Simulation summary

Within PET-MAD (a learned potential), O hopping along Si⁰-Si²⁺-O at a Si(001)/SiO2 interface, model B (entry 33: Si-Si 2.37 Å, Si-O-Si 143°) at +1.0% strain with charge +1 is found to have a formation energy E_f with respect to the atom in crystalline silicon and a host of the same charge of -1.29 eV and a reaction energy of the hop of 5.53 eV. Within r²SCAN (CP2K, on a learned potential's structure), the B hop via Si2+–O–Si4+ (Si(001)/SiO2 interface, model A, crossing 27, θ(Si–O–Si) = 161°, q = +1) is found to have a formation energy E_f with respect to the atom in crystalline silicon and a host of the same charge of 1.85 eV and a migration barrier of 1.66 eV. Within PET-MAD (a learned potential), H migration along the Si⁰-Si³⁺-O path at the Si(110)/SiO2 interface (model H, entry 52, Si-Si bond length 2.31 Å, Si-O-Si angle 146°) in the +1 charge state under +1.0% strain is found to have a formation energy E_f with respect to the atom in crystalline silicon and a host of the same charge of -0.464 eV and a reaction energy of the hop of 0.369 eV.